a-InGaZnO₄ at a low density of 5.53 g/cm³, O atom (neighbours Ga at 1.88 Å (which has 4 O), In at 2.04 Å (4 O), In at 2.07 Å (5 O); 2.35 Å from the defect) at an O vacancy (charge +2; the missing O was bonded to 2 In and 1 Ga; nearest metals In at 2.1 Å, In at 2.5 Å, Ga at 2.6 Å, Ga at 3.2 Å and Zn at 3.6 Å), 1 eV broadening, energies calibrated against the measured ZnO peak by r²SCAN with a full core hole (remark: such values missed their lab check; a learned potential made the glass; includes a lasting rearrangement of the glass) → photon energy at which the O K-edge absorption cross section first reaches 0.25 Mb 531.84 eV, O K-edge absorption centroid position in the 528–548 eV window 538.58 eV, O K-edge XAS peak position (1st of 5 peaks) 533.5 eV, energy of the 2nd of 5 maxima in the oxygen K-edge X-ray absorption spectrum 535.3 eV, O K-edge absorption peak energy (3rd of 5 peaks) 537.5 eV, O K-edge XAS peak position (4th of 5 peaks) 542.4 eV
TMCS on bare Ni(100), intact molecule, surface coverage 1.04 nm^-2 by r²SCAN+rVV10 (remark: at best metastable, as a reacted form is lower in r2SCAN+rVV10) → Bader net charge on the adsorbed molecule or its fragments 0.00 e, Δφ upon adsorption -1.34 eV, absolute Hirshfeld spin moment of the adsorbate 0.03 Bohr magnetons